Computed values

Calculations on YInCO (P6$_{3}$mc) with HSE06 hybrid DFT yield a theoretical minimum direct band gap of 1.948 eV and a median photon energy hν for optical transitions of 5.814 eV.
Calculations on BaAg$_{2}$GeS$_{3}$Se (P2$_{1}$) (-3% (100) biaxial strain) with r2SCAN meta-GGA yield an energy relative to the unstrained structure of 9.272 meV/atom and a ⟨σ$_{∥}$⟩ (tension positive) of -1.960 GPa.
With EAM (force field), we obtain for Pd2Co3Pt2Ni (I-4m2) (-1.5% biaxial strain in the (100) plane) an energy relative to the unstrained structure of 3.783 meV/atom and a ⟨σ$_{∥}$⟩ (tension positive) of -3.216 GPa.
With r2SCAN meta-GGA, we obtain for SrCuBr$_{4}$ (strontium copper bromide) (I4/mcm) an E$_{form}$ of -1.5 eV/atom.